DFT results

an O vacancy near the interface of nitrided SiO2 on 4H-SiC(11-20), 0.6 Å into the amorphous SiO2 from interface 1, at a site bonded to 2 Si by HSE (remark: one site in one model; one charge is only metastable; the defect moves or rebonds away from this site; this method missed its lab check) => transition level above valence band of 4H-SiC (0/-2) 4.08 eV, transition level below conduction band of 4H-SiC (0/-2) -0.94 eV, transition level above valence band of amorphous SiO2 (0/-2) 6.62 eV, transition level below conduction band of amorphous SiO2 (0/-2) 0.86 eV, transition level above valence band of 4H-SiC (-1/-2) 3.36 eV, transition level below conduction band of 4H-SiC (-1/-2) -0.23 eV